At the r²SCAN+rVV10//rev-vdW-DF2 level, Mo(HCl)NCl4 adsorbed on the Mo/N-terminated (001) surface of β-Mo2N (remark: the same calculation in rev-vdW-DF2 missed its lab check) shows a formation energy relative to Mo(s), HCl(g), NH3(g) and H2(g) of -6.62 eV.

According to DFT-r2SCAN, dissolved Co in TaSi2 (P6222) (rich limits set by the pure elements or spontaneous vacancies, ignoring other compounds) (remark: not checked against measurements) has a Ta-rich equilibrium activation enthalpy of interstitial diffusion, with its most stable site as the zero of energy of 3.72 eV and a Si-rich equilibrium activation enthalpy of interstitial diffusion, with its most stable site as the zero of energy of 3.07 eV.